Computed values

Al₂MnO₆Ti (#146) by PBEsol (remark: not the ground state) => lowest optical phonon frequency at Γ (imaginary shown as negative) 164.7 cm-1
Co₂Hf₃Zr₂ (#12) by SevenNet-0 (machine-learned potential) => lowest optical phonon frequency at Γ (imaginary shown as negative) 50.63 cm-1
Ge₅SiTi₂Zr (#5) by PET-OMAD-S (machine-learned potential) => lowest optical phonon frequency at Γ (imaginary shown as negative) 84.19 cm-1
Sc2InSe4Cl (C2/m) by PET-OMat-S (machine-learned potential) => lowest optical phonon frequency at Γ (imaginary shown as negative) -91.02 cm-1
NbTaW₅ (#42) by PBEsol => lowest optical phonon frequency at Γ (imaginary shown as negative) 51.44 cm-1
BaO₆SrZr₂ (#160) by rigid-ion Morse (force field) (remark: doubtful) => lowest optical phonon frequency at Γ (imaginary shown as negative) -68.02 cm-1
AlCu₂InO₄ (#10), external pressure of 1.5 GPa by PBEsol => lowest optical phonon frequency at Γ (imaginary shown as negative) 53.82 cm-1
Mg3WO6 (R3) by PBEsol => lowest optical phonon frequency at Γ (imaginary shown as negative) 188.2 cm-1, average electronic part of the relative permittivity 4.145, long-wavelength index of refraction (isotropic average) 2.036, ne − no -0.016
InO₆PbSbSr (#216) by MACE-MPA-0 (machine-learned potential) => lowest optical phonon frequency at Γ (imaginary shown as negative) -178.7 cm-1
Ge₂SeTe, nanosheet, both in-plane lattice constants changed by -1.5% by PBEsol => lowest optical phonon frequency at Γ (imaginary shown as negative) 60.16 cm-1
La₂Pd₄Pt₃ (#69) by MACE-MPA-0 (machine-learned potential) => lowest optical phonon frequency at Γ (imaginary shown as negative) 33.11 cm-1
Ca4N2HBr (R-3m) by SevenNet-l3i5 (machine-learned potential) => lowest optical phonon frequency at Γ (imaginary shown as negative) 64.99 cm-1
Cu₆SnSr₂ (#12) by PBEsol => lowest optical phonon frequency at Γ (imaginary shown as negative) 64.22 cm-1
As₂Ba₃P (#189) by PBEsol => lowest optical phonon frequency at Γ (imaginary shown as negative) 65.86 cm-1
La3Hg3Sb4 (I-43d) by PET-OMat-S (machine-learned potential) => lowest optical phonon frequency at Γ (imaginary shown as negative) 20.94 cm-1
FeO₈RuSr₃ (#160) by PET-OMat-S (machine-learned potential) => lowest optical phonon frequency at Γ (imaginary shown as negative) -139.5 cm-1